Calculated properties

Pt2Al in Pnma, -2.4% biaxial strain in the (010) plane
functional: PET-MAD-S 1.6 (machine-learned potential)
mean atomic volume: 14.3 Å^3/atom

Sc$_4$Ni$_6$SiGe in P$\bar{3}$m1, #164, uniaxial strain ∥ [11$\bar{2}$0]: -0.8%
functional: MACE-MPA-0 (machine-learned potential)
strain energy per atom: 0.523 meV per atom
axial stress under uniaxial loading (tensile positive): -1.497 GPa

CsCoZrF$_7$ in Cmcm, #63
functional: PBE+U
mean atomic volume: 15.7 Å^3/atom

CdGd$_3$O in R$\bar{3}$m, #166
functional: r2SCAN
bulk modulus B$_0$: 78 GPa